At the r2SCAN meta-GGA level, tetragonal Si1 Zr8 (space group I4/mmm, #139) shows a shear modulus of 37.2 GPa, a Young's modulus of 99.5 GPa, a Poisson ratio of 0.34, a density of 6.43 g/cm³, a hydrostatic bulk modulus of 101 GPa and a universal anisotropy index of 0.65.
At the r2SCAN meta-GGA level, monoclinic Ru2 Sc3 Si4 (space group C2/m, #12) shows a shear modulus of 74.2 GPa, a Young's modulus of 188 GPa, a Poisson ratio of 0.27, a density of 5.02 g/cm³, a hydrostatic bulk modulus of 132 GPa and a universal anisotropy index of 0.43.
At the r2SCAN meta-GGA level, monoclinic Ag1 Al6 Ga5 (space group C2/m, #12) shows a shear modulus of 16.4 GPa, a Young's modulus of 46.0 GPa, a Poisson ratio of 0.40, a density of 5.17 g/cm³, a hydrostatic bulk modulus of 77.2 GPa and a universal anisotropy index of 0.75.
According to r2SCAN meta-GGA, monoclinic Ge1 Sc6 Se5 (space group C2/m, #12) has a shear modulus of 50.3 GPa, a Young's modulus of 126 GPa, a Poisson ratio of 0.25, a density of 4.96 g/cm³, a hydrostatic bulk modulus of 83.6 GPa and a universal anisotropy index of 0.72.
At the r2SCAN meta-GGA level, monoclinic Ag5 Sb1 (space group C2/m, #12) shows a shear modulus of 17.1 GPa, a Young's modulus of 48.1 GPa, a Poisson ratio of 0.41, a density of 9.78 g/cm³, a hydrostatic bulk modulus of 88.0 GPa and a universal anisotropy index of 3.8.
At the r2SCAN meta-GGA level, triclinic Bi6 O20 Sr1 V4 (space group P1̄, #2) shows a shear modulus of 30.5 GPa, a Young's modulus of 76.1 GPa, a Poisson ratio of 0.25, a density of 6.70 g/cm³, a hydrostatic bulk modulus of 48.0 GPa and a universal anisotropy index of 1.5.
At the r2SCAN meta-GGA level, rhombohedral Co1 Mn3 Ta2 (space group R3̄m, #166) shows a shear modulus of 128 GPa, a Young's modulus of 313 GPa, a Poisson ratio of 0.22, a density of 11.8 g/cm³, a hydrostatic bulk modulus of 185 GPa and a universal anisotropy index of 0.11.
At the r2SCAN meta-GGA level, tetragonal C1 S4 Sc5 (space group I4/m, #87) shows a shear modulus of 73.0 GPa, a Young's modulus of 178 GPa, a Poisson ratio of 0.22, a density of 3.60 g/cm³, a hydrostatic bulk modulus of 105 GPa and a universal anisotropy index of 0.23.
At the r2SCAN meta-GGA level, hexagonal Co3 Ga1 Y2 (space group P6₃/mmc, #194) shows a shear modulus of 45.2 GPa, a Young's modulus of 118 GPa, a Poisson ratio of 0.31, a density of 7.08 g/cm³, a hydrostatic bulk modulus of 100 GPa and a universal anisotropy index of 0.55.
At the r2SCAN meta-GGA level, HfZr2NiCu2In3 (space group Amm2) shows a shear modulus of 66.1 GPa, a Young's modulus of 169 GPa, a Poisson ratio of 0.28, a density of 9.11 g/cm³, a hydrostatic bulk modulus of 128 GPa and a universal anisotropy index of 0.84.
According to r2SCAN+rVV10, HgZn3Te4 (space group Pmn21) has a shear modulus of 21.2 GPa, a Young's modulus of 55.7 GPa, a Poisson ratio of 0.31, a density of 6.36 g/cm³, a hydrostatic bulk modulus of 49.7 GPa and a universal anisotropy index of 0.28.
At the r2SCAN meta-GGA level, tetragonal Bi1 Cu1 Pd6 (space group P4/mmm, #123) shows a shear modulus of 33.9 GPa, a Young's modulus of 94.9 GPa, a Poisson ratio of 0.40, a density of 12.1 g/cm³, a hydrostatic bulk modulus of 157 GPa and a universal anisotropy index of 2.0.